formula & symmetry & case & functional & result & experiment \\
\hline
Ni7P3 & R-3, #148 & - & r²SCAN & electronic DOS at the Fermi energy 0.42 per eV per atom & - \\
CaPd2Sn & Pmmn, #59 & - & r²SCAN & computed E_g^SOC 0.00 eV & - \\
Fe2Ir3 & R-3m & - & r²SCAN & electronic DOS at the Fermi energy 0.88 per eV per atom & - \\
Sc2FeSnC & P4/mmm, #123 & - & r²SCAN & electron occupation of the 3d subshell per scandium atom 1.9; occupied Sc 3d band center relative to the Fermi level -2.55 eV; electron occupation of the 3d subshell per iron atom 6.6; occupied Fe 3d band center relative to the Fermi level -2.90 eV; electron occupation of the 5s subshell per tin atom 1.4; occupied Sn 5s band center relative to the Fermi level -8.09 eV & - \\
Ti2TaIr & Ama2, #40 & - & r²SCAN & logarithmic volume derivative of the magnetic moment 1.62; bulk modulus of elasticity 205 GPa & - \\
MnPd3Sn & C2/c & - & r²SCAN & electron occupation of the 5p subshell per tin atom 2.9; occupied Sn 5p band center relative to the Fermi level -3.94 eV & - \\
Sc(NO3)2(OH)·3H2O & P-1, #2 & - & r2SCAN+rVV10 & convex hull distance ΔE_hull 0.0 meV per atom; atomization energy per atom 4.13 eV atom⁻¹; density ρ 2.11 g/cm³ & density 1.889 g/cm³ (triclinic) \\
Y2Ni3AgSn4 & P-4m2, #115 & - & r²SCAN & heat of formation -0.45 eV atom⁻¹ & - \\
K3SbS4 & Cmc21 & - & r2SCAN+rVV10 & antimony electric field gradient (V_zz) 1.16 ×10²¹ V/m²; EFG asymmetry parameter η at the Sb site 0.90; Sb NQCC (absolute value) 15.2 MHz; highest-frequency Sb NQR line 4.09 MHz & - \\
Ti3FeIr2GaAl2 & Amm2, #38 & 193Ir Mössbauer spectrum & r²SCAN & average isomer shift relative to Ir metal 1.26 mm/s & - \\
PdAu3Zn6 & P2_1/m, #11 & - & r²SCAN & electronic DOS at the Fermi energy 0.26 per eV per atom & - \\
InCr(BO3)2 & R-3, #148 & - & r2SCAN+U & dE_g/dP 22.6 meV/GPa; computed band-gap deformation potential dE_g/d ln V -4.18 eV; computed logarithmic volume derivative of the minimum direct bandgap -4.05 eV; logarithmic volume derivative of the magnetic moment 0.13; bulk modulus of elasticity 185 GPa & - \\